Computed values

DFT-PBEsol predicts that an Ir(C) center in 4H-SiC [P6₃mc] (4H polytype, Ir displaced from the quasi-cubic C site, q = -1) (remark: from a small supercell, whose images affect the defect strongly) has an Ir self-force constant along the softest principal axis of 23.3 eV/Å², an on-site force constant of Ir along the intermediate principal axis of 24.0 eV/Å² and an Ir self-force constant along the stiffest principal axis of 31.3 eV/Å².